| formula | symmetry | system | theory | remark | result |
|---|---|---|---|---|---|
| YAG (Al5Y3O12) | - | As on the O site (AsO) | DD-RSH-CAM | the carriers may be the host's own; a charge may not be stable; a further charge may be stable; this method missed its lab check | max. stable charge state q 7 e |
| ordered AlSb0.5As0.5 | P-4m2, no. 115 | Bi incorporated on the Al sublattice, an ordered alloy | r2SCAN+rVV10 with HSE06 band edges | a further charge may be stable; a charge may not be stable | max. stable charge state q 2 e |
| F on Se's site in free-standing monolayer GeSe (puckered) | - | - | HSE06 | - | upper limit of the stable charge-state range 1 e; minimum stable defect charge q_min -1 e |
| orthorhombic Sb2Se3 | - | Mg on the Sb site (MgSb), on the 4c site with 6 Se neighbours at a mean 2.95 Å | r2SCAN+rVV10 with HSE06 band edges | this method missed its lab check | max. stable charge state q 1 e; lowest stable charge state q -1 e |
| zinc-blende AlP | - | Bi on the P site (BiP) | DD-RSH-CAM | - | max. stable charge state q 1 e; lowest stable charge state q 0.00 e |
| ordered Ga0.25Al0.75P | P-43m | Zn on the Ga site (ZnGa), an ordered alloy | HSE06 | a further charge may be stable; not checked against measurements | max. stable charge state q 0.00 e; lowest stable charge state q -1 e |
| ordered In0.25Al0.75As | P-43m | Zr on the In site (ZrIn), an ordered alloy | HSE06 | a further charge may be stable; this method missed its lab check | max. stable charge state q 1 e; lowest stable charge state q 0.00 e |
| Mg3CdTe4 | P-43m | Ru on Cd's site, an ordered alloy | HSE06 | a charge may not be stable | max. stable charge state q 2 e |
| CuAu-ordered Ga0.5Al0.5As | - | Sr on the Al site (SrAl), an ordered alloy | r2SCAN with HSE06 band edges | a further charge may be stable; this method missed its lab check | max. stable charge state q 0.00 e; lowest stable charge state q -1 e |
| α-MoTe2 | - | La on the Mo site (LaMo) | HSE06 | not checked against measurements | max. stable charge state q 0.00 e |
| MgAl2O4 spinel | Fd-3m | Br on O's site | r2SCAN with HSE06 band edges | the carriers may be the host's own; a charge may not be stable; a further charge may be stable; this method missed its lab check | max. stable charge state q 2 e |
| ferroelectric NbLiO3 | - | Mn on the Nb site (MnNb) | r2SCAN with HSE06 band edges | this method missed its lab check | max. stable charge state q 2 e; lowest stable charge state q -3 e |
| BN | F-43m | Pt on the B site (PtB) | DD-RSH-CAM | a charge may not be stable | max. stable charge state q 3 e |
| ordered Ga0.75Al0.25P | P-43m | Pd at an interstitial site (Pd_i), an ordered alloy | r2SCAN with HSE06 band edges | a lower state may be missing; a further charge may be stable; a charge may not be stable | max. stable charge state q 1 e; lowest stable charge state q 0.00 e |
| GaSb | - | Ca on the Ga site (CaGa) | DD-RSH-CAM | this method missed its lab check | max. stable charge state q 0.00 e; lowest stable charge state q -1 e |
| tetragonal TiBaO3 | P4mm | Ag at an interstitial site (Ag_i) | HSE06 | the perfect host is probably unstable at 0 K; a further charge may be stable; a lower state may be missing; this method missed its lab check | max. stable charge state q 3 e; lowest stable charge state q 0.00 e |